Computed values

Q: What does HSE06+D3 give for Al₃In₂GaSe₆ (Cm, monoclinic)?
A: The calculated band gap is 2.06 eV.

Task: estimate the HSE03 result for the (11-20) surface of Ti2PtAgAl2 (P-6m2) (4.4 Å film).
Answer: calculated band gap 0.00 eV

Task: estimate the optB88-vdW result for ordered CaCu₂Si₀.₅Ge₀.₅ (P-3m1, trigonal).
Answer: calculated band gap 0.00 eV

Q: What does r2SCAN+SOC give for the (110) facet of MgScRhPt (F-43m, cubic) (film thickness 6.7 Å)?
A: The calculated band gap is 0.00 eV.

Task: estimate the HSE result for Sc₂ZrNiCu₂Ga₃ (Amm2, orthorhombic).
Answer: calculated band gap 0.00 eV

Task: estimate the r²SCAN result for the (001) surface of ZrCuGe (Pnma) (3.7 Å film).
Answer: calculated band gap 0.00 eV

Task: estimate the LDA result for a nanosheet of ZrSnS₂Se₂ (Pmn2₁, orthorhombic) (3 ML) (remark: doubtful: the gap is so narrow that the bands may be crossed or inverted).
Answer: calculated band gap 0.05 eV

Task: estimate the r²SCAN result for the (10-10) facet of ZrNi₃Ge₂ (P6₃/mmc, hexagonal) (film thickness 6.8 Å).
Answer: calculated band gap 0.00 eV

Q: What does HSE give for the (110) facet of Pt₂Ni₅Ga₂ (C2/m, monoclinic) (film thickness 6.8 Å)?
A: The calculated band gap is 0.00 eV.

Task: estimate the HSE06+D3(BJ) result for a nanosheet of Hf₂ZrSnS₈ (Pm, monoclinic) (1-layer-thick film).
Answer: calculated band gap 1.77 eV

Q: What does HSE give for TiIr₂RhAl₄ (R-3m, rhombohedral) (remark: not the ground state)?
A: The calculated band gap is 0.00 eV.

Q: What does LDA give for the (100) facet of Zr₂Te (C2/m, monoclinic) (film thickness 22.8 Å)?
A: The calculated band gap is 0.00 eV.

Q: What does mTASK give for ordered Mg₀.₄Cd₀.₆S (Imm2, orthorhombic)?
A: The calculated band gap is 3.70 eV.

Q: What does GGA-PBEsol give for the (101) facet of Mg₃IrAu₂ (P4/mmm, tetragonal) (film thickness 15.0 Å)?
A: The calculated band gap is 0.00 eV.

Q: What does DSH give for BaPbHfZrO6 (F-43m)?
A: The calculated band gap is 5.14 eV.

Q: What does HSE give for ordered Hg₀.₂₅Zn₀.₂₅Cd₀.₅S (Amm2, orthorhombic)?
A: The calculated band gap is 1.59 eV.

Task: estimate the HSEsol result for the (0001) facet of TaCo₃ (P6₃/mmc, hexagonal) (film thickness 8.2 Å).
Answer: calculated band gap 0.00 eV

Task: estimate the r2SCAN+rVV10 result for the (010) facet of CoNiAs (Pnma, orthorhombic) (film thickness 3.5 Å).
Answer: calculated band gap 0.00 eV

Q: What does TASK give for Cu₃AgCd₂Ge₂S₄Se₄ (C2, monoclinic)?
A: The calculated band gap is 0.93 eV.

Q: What does GGA-PBEsol give for CaPtGe (Imm2, orthorhombic)?
A: The calculated band gap is 0.00 eV.

Task: estimate the GGA-PBEsol result for the (010) facet of AlNbO₄ (C2/c, monoclinic) (film thickness 15.1 Å).
Answer: calculated band gap 2.66 eV

Q: What does HSE06+D3 give for ordered In₀.₂₅Ga₀.₇₅Te₀.₅S₀.₅ (Cm, monoclinic)?
A: The calculated band gap is 0.64 eV.

Q: What does HSE give for the (001) facet of VAl₁₂ (Im-3, cubic) (film thickness 3.8 Å)?
A: The calculated band gap is 0.00 eV.

Task: estimate the HISS+SOC result for the (001) facet of HfPtGe (Pnma, orthorhombic) (film thickness 7.6 Å).
Answer: calculated band gap 0.00 eV

Task: estimate the SG4 result for SnGe3C6 (R3m).
Answer: calculated band gap 0.00 eV

Q: What does r2SCAN+D4 give for the (010) facet of LuB₂C (Pbam, orthorhombic) (film thickness 13.5 Å)?
A: The calculated band gap is 0.00 eV.

Task: estimate the HSE06@PBE result for the (110) facet of Rb₂SiF₆ (Fm-3m, cubic) (film thickness 8.9 Å).
Answer: calculated band gap 8.63 eV

Task: estimate the r2SCAN+D3(BJ)-ATM result for the (001) surface of IrIn2O6 (Pnnm) (13.1 Å film).
Answer: calculated band gap 0.00 eV

Task: estimate the HSE result for half-Heusler ErNiSb (F-43m) (remark: doubtful).
Answer: calculated band gap 0.26 eV

Q: What does HSE give for La2NiPdZn (Cm)?
A: The calculated band gap is 0.00 eV.

Task: estimate the SG4 result for Sr2Pd4SnGe3 (P-4m2).
Answer: calculated band gap 0.00 eV

Q: What does HSE give for the (100) facet of CoNiCu (P4/nmm, tetragonal) (film thickness 3.7 Å)?
A: The calculated band gap is 0.00 eV.